| Formula | Functional | Remark | Si-I bond length of the adsorbed species [Å] |
|---|---|---|---|
| SiIN(CH3)2 adsorbed on Mo/Si-terminated tetragonal MoSi2(110) | rev-vdW-DF2 | an adsorbate has partly split; some starts fell apart, so it may be short-lived | 3.12 |